First-principles data

1. AgCu<sub>2</sub>Sn (F-43m, no. 216): DFT-r2SCAN N(E) within ~0.2 eV of E<sub>F</sub> 0.214 states/eV per atom, average v<sub>F</sub> 12.62 10⁵ m/s
2. Ga3Al2As2Sb3 (R3m): rSCAN (remark: doubtful: it includes the strain energy of another functional's geometry) E<sub>form</sub> -0.3 eV per atom